- NiSi in Pnma, Rh on Ni's site: RPBE (remark: not checked against measurements) formation energy relative to the most stable Rh site in the extreme Ni-rich limit, where a native defect has zero formation energy 0.00 eV, formation energy relative to the most stable Rh site in the extreme Si-rich limit, where a native defect has zero formation energy 0.00 eV, defect formation energy relative to the lowest-energy Rh site, with chemical potentials halfway between their extremes 0.00 eV